First-principles data

crystal, symmetry, theory, result, experiment
Mo1 N3 Ta2, P-6, PET-OMat-S (machine-learned potential), elastic constant C44 159.5 GPa, -
Mn5Pd, P-3m1, MACE-MPA-0 (machine-learned potential), elastic constant C44 16.06 GPa; Poisson's ratio (Hill average) 0.333, -
Ag3 Co1, P-6m2, MACE-MPA-0 (machine-learned potential), elastic constant C44 25.38 GPa; Poisson's ratio (Hill average) 0.351; longitudinal speed of sound in a polycrystal 3.852 km/s; transverse speed of sound in a polycrystal 1.844 km/s; elastic Debye temperature 243.0 K, -
C5 Mo2 Si2 Ti1, R3m, SevenNet-0 (machine-learned potential), elastic constant C44 22.11 GPa; Poisson's ratio (Hill average) 0.421; longitudinal speed of sound in a polycrystal 7.335 km/s; transverse speed of sound in a polycrystal 2.710 km/s; elastic Debye temperature 401.8 K, -
Cd1 Mg3 O4, P-4m2, PET-OMat-S (machine-learned potential), elastic constant C44 56.31 GPa, -
InScGaAlO6, R3, MACE-MPA-0 (machine-learned potential), elastic constant C44 81.06 GPa; Poisson's ratio (Hill average) 0.303; longitudinal speed of sound in a polycrystal 7.391 km/s; transverse speed of sound in a polycrystal 3.931 km/s; elastic Debye temperature 590.1 K, -
Al3 As5 Ga2, R3m, PET-OMAD-S (machine-learned potential), elastic constant C44 32.17 GPa; Poisson's ratio (Hill average) 0.265; Vickers hardness (empirical estimate) 5.539 GPa; longitudinal speed of sound in a polycrystal 5.148 km/s; transverse speed of sound in a polycrystal 2.912 km/s; elastic Debye temperature 339.8 K, -
B1 NbC, -, PBEsol, elastic constant C44 174.6 GPa, "C44 = 150 GPa (rock salt, single crystal)"